compound & case & theory & remark & work-of-separation change per antisite atom, Rice–Wang, TaN fracture surface (embrittling if negative) [eV] & work-of-separation change per unit area with the antisite atom on the TaN fracture surface [J/m²] \\
\hline
Si substituting for Co at the coincidence interface of Si-terminated CoSi2(111) with Ta-terminated WC-type TaN(0001) & one antisite in an interface area of 0.86 nm², surface-cell ratio 7:12, relative rotation 10.9°, mismatch accommodated in TaN (-2.2%, -2.2%) & r2SCAN & this method missed its lab check; an idealized interface, with no sites tried inside the TaN; the conductor would break within itself first & -0.58 & -0.11 \\